DFT results

Zr2NbIr2 [Immm] by PET-OMat-S (machine-learned potential) → cell volume per atom 19.3 A^3/atom
SrMgO2 [P4/nmm, No. 129] by MACE-MPA-0 (machine-learned potential) → cell volume per atom 14.2 A^3/atom